Simulation summary

We ran HSEsol on a slab model of the (110) surface of CaLaS<sub>2</sub> (approx. thickness: 12 Å, orientation: {100} (parent cubic basis), substitution: Mg for outermost Ca) and found that its calculated band gap is 0.00 eV.
We ran r2SCAN on orthorhombic Sc<sub>3</sub>CAs in Cmcm and found that its lattice constant a is 3.566 Å, its lattice constant b is 11.22 Å, its lattice constant c is 8.657 Å, its density is 4.252 g/cm³, its mean distance to the nearest neighbour is 2.391 Å and its shortest distance between two atoms is 2.264 Å.